[PBEsol] hexagonal MnRuAs [P-62m, #189], -3% biaxial strain parallel to (0001): magnetic moment = 1.2 μB/atom [experimental value: unstrained MnRuAs (Fe2P type, P-62m): saturation moment per atom = 1.3 μB]